PBE0-D3(BJ)//ωB97X-D3(BJ) gives the dissociative (e,2e) reaction of gas-phase RhH(PF3) leading to neutral Rh(PF3) and the H⁺ ion (remark: not checked against measurements) a thermochemical threshold energy at 0 K of 16.30 eV.
a collision-limit estimate on ωB97M(2)//PBE0-D3(BJ) predicts that the gas-phase reaction [Cd(NH2)2]2 → 2 Cd(NH2)2 (remark: not checked against measurements) has a log10 of an upper bound on the high-pressure rate constant in s⁻¹ (200 °C) of 4.8, a log10 of an upper bound on the high-pressure rate constant in s⁻¹ (300 °C) of 7.2 and a log10 of an upper bound on the high-pressure rate constant in s⁻¹ (400 °C) of 8.9.
ωB97M(2)//PBE0-D3(BJ) predicts that the gas-phase reaction Ru(CO)4(NH3) → Ru(CO)3(NH3) + CO (remark: this method missed its lab check) has a bond dissociation enthalpy at 298 K of 114.6 kJ/mol.
r2SCAN ΔSCF on r2SCAN+rVV10 geometries predicts that a Pt atom (bonded to 3 C, and to 3 Mo of the surface) of intact adsorbed Pt(MeCp)Me3 on pristine molybdenum (110) substrate (areal coverage of 0.89 per square nanometer) (remark: its lab check passed, but had no case like this; partly dissociated, with a bond stretched by over 18%; its calibration, in a metal, may not carry over; less sure for a transition metal in a compound) has a core-level Pt 4f7/2 binding energy (from the Fermi level, calibrated to one measured line) of 72.52 eV.
r2SCAN on r2SCAN+rVV10 geometries gives yttrium replacing aluminum paired with oxygen replacing nitrogen at the 180-degree domain wall on (10-10) in wurtzite AlN (IDB* zigzag wall, q = +1, defect sites (0.333, 0.667, 0) and (-0.333, 0.333, 0) in the paraelectric reference cell, 93 Å² of wall per defect, wall kept planar as it moves) (remark: not checked against measurements) a barrier for the same area of wall without the defect of 3.110 eV.
harmonic transition-state theory on RPBE//rev-vdW-DF2 predicts that the reaction RhCp(CO)2* → Rh(cyclo[CCHCHCHCH])(CO)2* + H* on Al/Rh-terminated RhAl(110) has a log10 of the forward rate constant in s⁻¹ (200 °C) of 3.3, a log10 of the forward rate constant in s⁻¹ (300 °C) of 4.9, a log10 of the forward rate constant in s⁻¹ (400 °C) of 6.1, a log10 of the backward rate constant in s⁻¹ (300 °C, per site at unit coverages) of 7.2 and a log10 of the reaction probability per collision from the gas (300 °C) of -4.8.
HSE06 gives the v_{La}–v_{O} complex in hexagonal lanthana (charge-state-specific ground-state geometry) (remark: not checked against measurements) a relaxation volume (charge -1, Fermi level at the valence band top) of 9.4 Å³, a relaxation volume (charge -1, Fermi level at the conduction band bottom) of 8.5 Å³, a slope of the formation energy with tensile biaxial strain in the (001) plane (charge -1, Fermi level at the valence band top) of -72 meV/%, a slope of the formation energy with tensile strain under uniaxial stress along [100] (charge -1, Fermi level at the valence band top, minimum over orientations) of -16 meV/% and a slope of the formation energy with tensile strain under uniaxial stress along [100] (charge -1, Fermi level at the valence band top, maximum over orientations) of -5 meV/%.
ωB97M-V/SMD//B3LYP-D4 with no outer waters gives the [CeBr(H2O)8]2+ cation in aqueous media (tricapped trigonal prismatic, doublet) an intrinsic atomic orbital charge on Ce of 1.41 e, an intrinsic atomic orbital charge on the Br ligand of -0.68 e, a mean intrinsic atomic orbital charge per water ligand of 0.16 e, an intrinsic atomic orbital charge on the most positive H of 0.428 e and a spin population on Ce of 1.01.
binary-encounter-Bethe (BEB) theory on Hartree-Fock orbitals with an ωB97M-V threshold predicts that gaseous BeCl2 (name: beryllium dichloride) (remark: not checked against measurements) has an electron-impact ionization rate coefficient (Maxwellian electrons, kT = 2 eV) of 1.1e-16 m³/s, an electron-impact ionization rate coefficient (Maxwellian electrons, kT = 3 eV) of 1.2e-15 m³/s, an electron-impact ionization rate coefficient (Maxwellian electrons, kT = 5 eV) of 9.4e-15 m³/s and an electron-impact ionization rate coefficient (Maxwellian electrons, kT = 10 eV) of 5.4e-14 m³/s.
rev-vdW-DF2 predicts that EtCp adsorbed on Rh(111) has a shortest bond from adsorbate C to surface Rh of 2.11 Å and a longest C-C bond length within the adsorbate of 1.52 Å.
r2SCAN+rVV10 predicts that SiCl4 on hydroxyl-covered α-Al2O3 (0001) with μ1-OH and bridging OH densities of 5.1 and 5.1 nm⁻², respectively (associative (non-dissociative) adsorption at 0.73 nm⁻²) (remark: at best metastable, as a reacted form is lower in r2SCAN+rVV10) has a shortest bond from adsorbate Si to surface O of 1.86 Å, a shortest hydrogen bond (O-H···Cl, from the surface's H to the acceptor) of 2.36 Å and a largest change in Si-Cl bond length on adsorption of 0.103 Å.
r2SCAN predicts that Al,Si-codoped t-Hf0.5Zr0.5O2 (P42/nmc) with 6.25% Al and 3.12% Si on the cation sublattice and 1.56% of O sites vacant for charge compensation (zero pressure, one Zr15Hf14Al2SiO63 SQS) (remark: the same calculation in r2SCAN+rVV10 missed its lab check; the polar phase is strongly distorted; the tetragonal cell is distorted, and is tetragonal only on average) has an energy relative to the polar Pca21 phase of -39.2 meV per formula unit.
ωB97X-D3(BJ) predicts that gas-phase ligand exchange between RhCl(PF3)2 and Si2H6 to form RhH(PF3)2 and SiH3SiH2Cl has a reaction entropy at 298 K and 1 bar of 20.6 J/(mol K) and a zero-point contribution to the reaction enthalpy of -0.8 kJ/mol.
PBEsol gives a single Ta adatom on Ru(0001) (remark: the same calculation in r2SCAN+rVV10 missed its lab check on barriers) a hopping diffusion barrier in the easiest direction of 0.535 eV.
rev-vdW-DF2 on r2SCAN+rVV10 geometries gives one lithium atom on a suspended hexagonal BN single layer with a four-atom nanopore centred on a missing B site, its three neighbours also missing (remark: the same calculation in r2SCAN+rVV10 missed its lab check) a binding energy (at its deepest site, against the free atom, positive if bound) of 1.28 eV and an energy relative to an adatom on the pristine sheet (at its deepest site) of -1.10 eV.
r2SCAN gives an O atom (bonded to 1 In, 1 Ga and 1 Zn; 3.13 Å from the defect) at interstitial H (charge -1; as H on metal; nearest metals Zn at 1.7 Å, In at 1.9 Å, In at 3.0 Å, In at 3.3 Å and Ga at 3.4 Å) in a-In–Ga–Zn–O with cation ratio In:Ga:Zn = 3:1:1 (remark: such values missed their lab check; a learned potential made the glass; usually not the lowest form at this charge) a quadrupole coupling C_Q of ¹⁷O of -3.20 MHz and a field-gradient asymmetry η of 0.77.